Simulation summary

ordered In$_{0.5}$Ga$_{0.5}$As, thin (110)-oriented layer, roughly 8 Å in thickness, outermost As sites occupied by P / LDA / electron affinity (EA) 4.29 eV
dimanganese trioxide (Mn$_{2}$O$_{3}$) (Ia$\bar{3}$) / PBEsol+DMFT / maximum PM-phase persistent d-shell moment 3.926 μB / max. instantaneous d moment 4.004 μB
Ca1 Y2 Zn2 (P4/mbm) / HSE06 / computed band-gap energy 0.00 eV
Ag2 O4 P1 (Fddd), (001) surface plane, slab thickness = 11.8 Å / r2SCAN / D(E) averaged from about 0.2 eV below to about 0.2 eV above E$_{F}$ 0.420 states/eV per atom
In4 Pd1 Pt2, thin (10$\bar{1}$1)-oriented layer, ~7 Å thick, indexed on the ordered crystal's axes / PBEsol / computed band-gap energy 0.00 eV
Ca1 Cl2 I2 Rb2 (I4/mmm), neutral Rb antisite on the Ca site, 35-atom host supercell / LDA / net magnetic moment of the simulation cell (spin only) 0.915 μB / maximum local spin moment 0.160 μB
Fe1 Si2 Ti2 (C2/m) / HSE06 / computed band-gap energy 0.00 eV
ordered Mg$_{0.2}$Cd$_{0.2}$Hg$_{0.6}$Te (Imm2), (010) surface plane, slab thickness = 6.9 Å / HSE06 / electron affinity (EA) 3.84 eV
Mo2 S8 Ta1 Ti1 (P$\bar{6}$m2), Se substituting for S (site 1 of 4), doped with 4.17% selenium / r2SCAN+SOC / D(E) averaged from about 0.4 eV below to about 0.4 eV above E$_{F}$ 0.296 states/eV per atom
CoNi2 (P-3m1) / PET-OMat-S (machine-learned potential) / formation enthalpy 0.00 eV atom⁻¹
Cd2 Pb2 Se5 Sn1 (R$\bar{3}$m), (11$\bar{2}$0) surface plane, slab thickness = 6.3 Å / PBEsol (remark: doubtful) / computed band-gap energy 0.00 eV
orthorhombic strontium tin oxide (Pnma), Ca substituting for Sr, on 1 of 8 sublattice sites / PBEsol / substitutional energy 0.07 eV
I4 In1 Li1 O12, two-dimensional (2D) nanosheet / r2SCAN-L / electron affinity (EA) 3.59 eV
Sc6 Si7 W1 (P$\bar{1}$), close dopant pair / PBEsol / E(pair) − E(isolated defects) -0.158 eV
Cd1 Pb1 Sn2 Te4 (C2/m) / rev-vdW-DF2 (remark: doubtful: it includes the strain energy of another functional's geometry) / formation enthalpy -0.32 eV atom⁻¹
VSiC2 (P3m1), Bi substituting for Si (site 2 of 3), 1 in 12 / rMS-RPBEl / D(E) averaged from about 0.4 eV below to about 0.4 eV above E$_{F}$ 0.341 states/eV per atom